DFT results

We ran r²SCAN+rVV10//rev-vdW-DF2 on the reaction Ru(chd)(CO)3* → Ru(cyclo[CH2CHCHCHCHCH])(CO)3* + H* on Ru(10-15) precovered with 5.9 NH per nm² (1.69 nm² cell, chd: 1,3-cyclohexadiene) (remark: the same calculation in rev-vdW-DF2 missed its lab check on clean surfaces' barriers; the layer rearranges into a higher form than its reference, and a lower one may exist; the search may have missed a lower arrangement of the layer; the clean surface was searched harder than the layer; DFT didn't follow the whole path; it binds differently on the clean surface) and found that its ΔEa,app (covered − clean), with gas-phase reference states is 2.14 eV.